Calculated properties

HSE06+rVV10 on r2SCAN+rVV10 geometries run on Sb adatom on a free-standing 1T-PtSe2 monolayer with a nearest-neighbour Se divacancy across the layer, one vacancy in the top and one in the bottom face (remark: the same calculation in r2SCAN+rVV10 missed its lab check; may not be converged) finished: binding strength at the deepest site, measured from the isolated atom (positive if bound) = 4.51 eV, transition-state energy for penetration relative to the free atom = -2.68 eV, energy at the most stable site relative to an adatom on the pristine sheet = -3.30 eV, ΔETS for passing through the sheet (ref. adatom on pristine sheet) = -1.47 eV
DD-PBE0 on HSE06 geometries run on 4H-SiC (space group P63mc), Mg on Si's site next to a vacancy of C, 4H polytype, charge -1, spin 1/2, on the hexagonal site of C and the quasi-cubic site of Si, about Cs symmetry finished: integrated spin density summed over all C sites = 0.26 electrons, integrated spin density summed over all Mg sites = 0.03 electrons, integrated spin density summed over all Si sites = 0.71 electrons
HSE06 on r2SCAN geometries run on amorphous In-Ga mixed oxide with a molar In-to-Ga ratio of 3:1, Ga atom (neighbours O at 1.80, 1.83 and 1.85 Å; H at 1.69 Å; nearest metal Ga at 3.11 Å; 1.69 Å from the defect) at an O vacancy holding one H (charge +1; as H on metal; the missing O was bonded to 2 In and 2 Ga; nearest metals Ga at 2.0 Å, In at 2.1 Å, Ga at 2.3 Å, In at 2.7 Å and Ga at 3.3 Å) (remark: such values missed their lab check; a learned potential made the glass; the sign means little, as η is near 1) finished: C_Q(⁷¹Ga) = -19.3 MHz, EFG asymmetry parameter η = 0.92
r2SCAN meta-GGA run on C (space group Fd-3m), interstitial N, in the lowest form on its migration path (remark: this method missed its lab check) finished: lowest eigenvalue of the elastic dipole tensor in charge state 0 (positive for lattice expansion) = 11.6 eV, intermediate eigenvalue of the elastic dipole tensor in charge state 0 (positive for lattice expansion) = 13.4 eV, P1 in the 0 charge state (elastic dipole principal values ordered P1 ≥ P2 ≥ P3, positive for dilatation of the crystal) = 60.0 eV
rev-vdW-DF2 run on CN adsorbed on Si-terminated TiSi(210) (axes b < c < a) finished: shortest adsorbate-to-substrate C–Ti bond distance = 2.02 Å, shortest adsorbate-to-substrate C–Si bond distance = 2.11 Å, shortest adsorbate-to-substrate N–Ti bond distance = 2.03 Å, shortest adsorbate-to-substrate N–Si bond distance = 2.19 Å, carbon–nitrogen bond length in the adsorbate = 1.28 Å
detailed balance with unit sticking on RPBE//rev-vdW-DF2 run on CH3CCH adsorbed on θ-CuAl2(001) with Al termination (remark: the same calculation in rev-vdW-DF2 missed its lab check on binding energies) finished: log10 of the desorption rate constant in s⁻¹ at 200 °C = 0.8, log10 of the desorption rate constant in s⁻¹ at 300 °C = 3.6, log10 of the desorption rate constant in s⁻¹ at 400 °C = 5.5
transition-state theory on r2SCAN+rVV10 run on clean Pt(111), reaction Si(nPr)(OMe)3 → Si(nPr)(OMe)2* + OMe* (Si(nPr)(OMe)3 = trimethoxy(propyl)silane), 1.07 nm² periodic slab, gas held at 10 Pa (remark: this method missed its lab check on sticking probabilities; its electronic state is in doubt; the product can fall back, so it assumes a further step that takes 1 s) finished: log10 of the site-normalised net rate (s⁻¹) at 150 °C, parallel reactions not considered = -7.9, log10 of the site-normalised net rate (s⁻¹) at 250 °C, parallel reactions not considered = -8.3, log10 of the site-normalised net rate (s⁻¹) at 350 °C, parallel reactions not considered = -9.6, log10 of the site-normalised net rate (s⁻¹) at 450 °C, parallel reactions not considered = -10.5
r2SCAN+rVV10 run on SiBr4 precursor or reactant on a fluorinated monoclinic HfO2(-111) surface with 18.3 fluorine atoms per nm², coverage 0.76 × 10¹⁴ cm⁻², molecular state (remark: the surface is metastable, as it has a lower form) finished: nearest nonbonded approach of adsorbate Br to surface Hf = 3.85 Å, largest Δd(Br-Si) on adsorption = 0.024 Å
r2SCAN+rVV10 on rescaled rev-vdW-DF2 geometries run on Ga in place of one Ti atom 4.0 Å below the Al-terminated Al3Ti(110) surface (remark: the same calculation in rev-vdW-DF2 missed its lab check on pure metals) finished: substitutional impurity formation energy (μ_Ga set by gaseous GaH3 minus 3/2 H2, μ_Ti by bulk solid Ti) = 0.51 eV
r2SCAN+rVV10 run on polar orthorhombic (Pca21) ZrO2 with Ge on 6.25% of the cation sites, (001) film, biaxial strain ε = +1%, one quasi-random cation arrangement in a Zr30Ge2O64 cell finished: average Bader charge per Ge atom = 2.51 e, average Bader charge per Zr atom = 2.69 e, average Bader charge per O atom = -1.34 e
HSE06 ΔSCF on r2SCAN geometries run on amorphous In2O3, O atom (of a hydroxyl; neighbours In at 2.22 Å (which has 4 O), In at 2.28 Å (5 O), In at 2.47 Å (6 O); H at 0.980 Å; 0.98 Å from the defect) at an O vacancy holding two H (charge +2; as one H on metal and a hydroxyl; the missing O was bonded to 4 In; nearest metals In at 2.0 Å, In at 2.1 Å, In at 2.7 Å, In at 2.8 Å and In at 3.8 Å) (remark: a learned potential made the glass; without the cell's charged background, about 0.2 eV higher per unit of positive charge) finished: O 1s core-level shift (CLS) from the mean O binding energy in the pristine film = 1.80 eV
ωB97M-V//ωB97X-D3(BJ) run on gaseous CH3CH(CH2)OH (remark: not checked against measurements) finished: adiabatic electron affinity (EA_a) = 0.64 eV
HSE06 hybrid DFT run on self-trapped holes (a peroxide at charge +2) in amorphous InGaZnO4 (cooled at 270 K/ps), on atoms within a few Å of an O site at the top of the valence band, originally bonded to Zn at 1.94 Å, Zn at 1.99 Å, Zn at 2.00 Å, In at 2.22 Å, Fermi level at the conduction band minimum, against the perfect film (remark: a learned potential made the glass; not checked against measurements, and a related check on crystals missed; a single hole may be bound too weakly; one site in one model; includes a lasting rearrangement of the glass) finished: defect formation energy, q = +1 = 2.16 eV
r2SCAN meta-GGA run on Al1 N1 (space group P6_3mc, #186), wurtzite, (11-20)[0001] shear, all other stress components relaxed finished: length of the most stretched Al–N bond at 17.5% shear strain = 1.943 Å, length of the most stretched Al–N bond at 21% shear strain = 1.959 Å, length of the most stretched Al–N bond at 24.5% shear strain = 1.977 Å
HSE06 hybrid DFT run on P substitutional at the S site of freestanding single-layer 1T-SnS2 (remark: such sites, shapes and spins missed their lab check) finished: net spin magnetic moment (q = +2) = 1 μB, shortest P–S bond length, charge state +2 = 2.06 Å, net Bader charge of P in the +2 charge state = 0.14 e, net spin magnetic moment (q = +1) = 0.0 μB, shortest P–S bond length, charge state +1 = 2.13 Å, net Bader charge of P in the +1 charge state = -0.04 e
r2SCAN meta-GGA run on single Si vacancy at the Si-terminated RhSi(011) surface (MnP type), bulk-truncated surface, most stable termination (remark: not checked against measurements) finished: attempt frequency ν0 (Vineyard) across [100] = 9.4 THz, absolute value of the imaginary vibrational frequency at the transition state, across [100] = 1.7 THz